DFT results

HSE06 predicts that trolleite (Al4H3O15P3) has a calculated band gap of 7.76 eV.
PBE predicts that ordered MnBr0.5Cl1.5 (P-3m1, trigonal) has a largest atomic magnetic moment of 4.36 μB, a saturation magnetisation μ_0M_s of 0.42 T and an energy by which FM order is favored over the best competing order of -56 meV per magnetic atom.
Experiment gives Ba(IO3)2 (C2/c) a formation enthalpy of -997.5 kJ/mol (298 K). PBE predicts that Ba(IO3)2 (Fdd2) has a formation energy from the elements of -1.03 eV per atom.
HSEsol gives CsI6PdRb (F-43m, cubic) a calculated smallest direct band-gap energy Eg,dir of 0.62 eV, a density of 5.11 g/cm³ and an energy above the convex hull of competing phases of 18 meV/atom.
PBEsol+DMFT at 600 K with a fixed double counting gives Na2Fe3Ni9As7 (P-6) (double counting: fixed, kelvin: 600) a DMFT magnetic-ion character of the band-edge states (lesser of the two edge values, 0 if there is no gap or a broad band defines it) of 0.0 %.
HSE06 predicts that CoO3Rb2 (Cmcm, orthorhombic) has a mean atomic volume of 20.2 Å³ per atom.
r2SCAN gives Ag5Ni2O10Sb2 (C2/m, monoclinic) a calculated band gap of 0.53 eV.
r²SCAN+rVV10 predicts that Tl3GaF6 (P21/c) has a shear modulus μ of 7 GPa and an elastic modulus (E) of 19 GPa.